Computed values

compound & space group & system & measured & functional & remark & result \\
\hline
TlCuHfS3 & Cmcm & (110) surface, 10.6 Å film & - & r²SCAN & - & surface energy γ 0.55 J/m² \\
scandium vanadium carbide (Sc$_{2}$VC$_{2}$) & C2/c, #15 & - & - & r²SCAN & - & shortest interatomic distance 1.955 Å \\
Sb$_{6}$S$_{4}$Te$_{5}$ & C2/m, #12 & 2D form, 2 monolayers & - & HSE06+D3 & - & avg. NN distance r$_{NN}$ 2.743 Å; thickness t measured between outermost atomic centres 17.85 Å; mean interlayer distance 10.08 Å \\
calcium lanthanum selenide (Ca$_{4}$LaSe$_{5}$) & I4/mmm, #139 & (001) surface, thickness t = 14.8 Å & - & PET-OMat-S (machine-learned potential) & - & surface energy γ 0.36 J/m² \\
Sn$_{2}$SSe$_{3}$ & R$\bar{3}$m, #166 & 2D form, 2 monolayers & - & HSE06+D3 & - & calculated smallest direct gap 1.473 eV \\
cadmium zinc sulfide (Cd$_{5}$ZnS$_{6}$) & Pm, #6 & neutral vacancy on the Cd sublattice (site 2 of 5), 24-atom simulation cell, with respect to the elemental phases & - & r2SCAN+D3(BJ) & doubtful: it includes the strain energy of another functional's geometry & defect formation enthalpy ΔH$_{f}$ 4.58 eV \\
AgTl2CrCl6 & C2/m & Cd substituting for Tl, 1 in 8 & - & r²SCAN & - & net μ$_{spin}$ per cell 13 μB; highest spin magnetic moment among all atomic sites 3.096 μB \\
Li$_{4}$HfTi$_{3}$Rh$_{4}$Pb$_{4}$ & P$\bar{4}$3m, #215 & - & - & LAK & - & strong optical absorption onset E$_{onset}$ at 10 μm⁻¹ 1.522 eV; reflectance R at λ = 589 nm 55.88 %; index of refraction n for 589 nm light 4.914; optical extinction coefficient at a wavelength of 589 nm 3.094; index of refraction n for 193 nm light 1.399; optical extinction coefficient at a wavelength of 193 nm 2.211 \\
Cu3Zn & P63/mmc & - & - & PBEsol & doubtful & N(E) within ~0.4 eV of E$_{F}$ 0.258 states/eV per atom \\
ordered inverse spinel zinc orthotitanate & - & - & formation enthalpy = -1649.8 kJ/mol (tetragonal, 298 K) & r2SCAN+D3(BJ)-ATM & - & formation energy from the elements -2.38 eV/atom \\
CaScZnGa intermetallic & F$\bar{4}$3m, #216 & - & - & PBEsol & - & incompressibility 59 GPa \\
SrMnTeO$_{6}$ & P312, #149 & (11$\bar{2}$0) surface, thickness t = 5.1 Å & - & BEEF-vdW & doubtful: it includes the strain energy of another functional's geometry & surface energy γ 1.04 J/m² \\
MnS$_{5}$F & P1, #1 & - & - & LDA & - & net spin moment 0.52 μ_B/atom \\
Al$_{6}$P$_{5}$Sb & P3m1, #156 & substitutional Zn on the Al site (site 5 of 6), x_Zn = 16.7% & - & r²SCAN & - & a 3.908 Å; c 19.66 Å; ⟨d⟩ from the doped site to its 4 NNs 2.393 Å; per-atom volume change ΔV/V$_{0}$ -0.686 % \\
indium gallium arsenide (InGaAs$_{2}$) & R$\bar{3}$m, #166 & substitutional B on the Ga site, site fraction 1/7 & - & HSE06 & - & N(E) within ~0.4 eV of E$_{F}$ 0.263 states/eV per atom \\
gallium sulfide (Ga$_{2}$S$_{5}$) & C2/m, #12 & - & - & r2SCAN+D3(BJ) & - & effective mass of electrons 0.35 m₀ \\
In4B4P2SbAs5 & I-42m & - & - & LDA & doubtful: it includes the strain energy of another functional's geometry & excess enthalpy over a mechanical mixture of P$\bar{4}$m2 In$_{2}$B$_{2}$PSb$_{3}$ and P$\bar{4}$m2 In$_{2}$B$_{2}$PAs$_{3}$ -5.144 meV atom⁻¹ \\
Ba$_{6}$S$_{5}$Te & C2/m, #12 & substitutional Bi on the Te site, site fraction 1/4 & - & HSE06 & - & a 8.016 Å; unit cell dimension b 13.88 Å; c 7.963 Å; ⟨d⟩ from the doped site to its 6 NNs 3.441 Å; per-atom volume change ΔV/V$_{0}$ 0.344 % \\
Co2PtSi2 & - & (100) film, about 13 Å thick (on the ordered crystal's own axes), with Ru for the outermost Co & - & HISS & - & calculated energy band gap 0.00 eV \\
ScTiCo$_{2}$ intermetallic & - & (110)-oriented film, thickness ≈ 8 Å, Y substituted for the outermost Sc & - & PBEsol & - & N(E) within ~0.2 eV of E$_{F}$ 0.749 states/eV per atom; spin polarization near the Fermi level 0.23 %; highest spin magnetic moment among all atomic sites 0.059 μB \\
Ca$_{4}$Cd$_{3}$AuZn$_{8}$ intermetallic & Cm, #8 & - & - & AM05 & - & calculated energy band gap 0.00 eV \\
TaW$_{3}$S$_{7}$Se & Pm, #6 & substitutional Cl on the S site (site 5 of 7), site fraction 1/28 & - & rev-vdW-DF2 & doubtful: it includes the strain energy of another functional's geometry & energy of substitution -0.18 eV \\
VRh$_{2}$Ga intermetallic & I4/mmm, #139 & - & - & r²SCAN & - & a 3.967 Å; c 6.902 Å \\
Sn$_{3}$GeO$_{8}$ & C222, #21 & substitutional In on the Sn site (site 2 of 2), site fraction 1/9 & - & TASK & - & net μ$_{spin}$ per cell 1 μB; highest spin magnetic moment among all atomic sites 0.118 μB \\